Computed values

When Ru on Al's site in InAl3P4 (P-43m) (an ordered alloy) is calculated with HSE, the closest ruthenium–phosphorus distance, charge state +1 is 2.28 Å, the magnitude of the Ru displacement from its lattice site for defect charge +1 is 0.01 Å, the closest ruthenium–phosphorus distance, charge state 0 is 2.31 Å, the magnitude of the Ru displacement from its lattice site for defect charge 0 is 0.04 Å, the closest ruthenium–phosphorus distance, charge state -1 is 2.34 Å and the magnitude of the Ru displacement from its lattice site for defect charge -1 is 0.00 Å.